DFT results

Q: What does PBEsol ΔSCF on r2SCAN+rVV10 geometries give for a surface Mo atom (bonded to 2 O and 10 Mo, and to S of the adsorbate; 1.1 Å below the adsorbate-free surface's top heavy atom) beside reacted BuSH (split into C4H9S (on Mo) and H (on Mo)) on Mo(110)-(2×1)-O (θ = 1/2, 3-fold hollow sites) (coverage = 0.89/nm2) (remark: its lab check passed, but had no case like this; other products may be lower)?
A: The binding energy of the Mo 3d5/2 photoemission line (zero at the Fermi level, calibrated using one measured line) is 228.28 eV and the EB(Mo 3d5/2) − EB(substrate Mo 3d5/2) is 0.38 eV.